DFT results

When Ga substituting for Ni in Ni [Fm-3m] (1 in 27) is calculated with TM (remark: doubtful: it includes the strain energy of another functional's geometry), the substitution energy is -1.19 eV.
When Pd substituting for Al in Pt3Al [I4/mcm] (12.5% Pd) is calculated with HSE, the electronic DOS in a window of about ±0.4 eV centered on the Fermi energy is 0.570 states/eV per atom.
We ran LDA on Cs4Pb4I3Cl9 [No. 6] (remark: doubtful: it includes the strain energy of another functional's geometry) and found that its energy relative to the composition-weighted average of CsPbI3 and CsPbCl3 in their Pnma forms is 18.57 meV/atom.
When a neutral Br vacancy defect (Vac_{Br}) in Ba2AuO2Br [No. 166] (24 atoms/cell) is calculated with HSE, the calculated largest energy gap near the Fermi level is 2.459 eV, the calculated gap between the highest occupied and lowest unoccupied levels is 0.616 eV, the net spin magnetisation per cell is 1 μ_B and the maximum local spin moment is 0.012 μ_B.